DFT results

At the r2SCAN level, Y2Pt3PdZn2 in P3m1 shows a compression modulus of 129 GPa.
At the LDA level, Pt3ZrTeSe7 in #156 shows a near-Fermi-level density of states (DOS, window half-width ≈ 0.4 eV) of 0.281 states/eV per atom.
According to rVV10, C8H14O4 in #1 (under an applied pressure of 2 GPa) (remark: doubtful) has a harmonic average of the effective mass of holes over crystal directions of 3.160 m₀.
According to DD-RSH-CAM, α-UCdO4 ((0001) biaxial strain, ε = +1.5%) has a theoretical band-gap energy of 4.54 eV.
According to r2SCAN, Na2BrI in #166 has a cell volume per atom of 30.0 Å³/atom.
At the BEEF-vdW level, intermetallic Sc2AgGa2 in #127 shows a near-Fermi-level density of states (DOS, window half-width ≈ 0.2 eV) of 0.694 states/eV per atom.
According to MACE-MPA-0 (machine-learned potential), intermetallic Ir8Ni in #139 (under an applied pressure of 5 GPa) has a cell volume per atom of 13.9 Å³/atom.
According to HSE06, V4WC4O in #166 has a theoretical band-gap energy of 0.00 eV.